First-principles data

clean Cu(111) compared with amorphous SiO2 with an OH density of 4.1 nm⁻², initial uptake of tris(tert-butoxy)(hydroxy)silane with no inhibitor, precursor at 10 Pa by transition-state theory on optB88-vdW//r²SCAN+rVV10 (no better than guessing on published processes) (remark: r2SCAN+rVV10 missed its lab check on sticking probabilities; first steps on ideal surfaces, not a film's selectivity; one patch of a glass that a learned potential made; the slab has a lower form; this approach missed its lab check on selectivity) -> log10 of the Cu(111)/SiO2 uptake rate ratio at 150 °C -1.5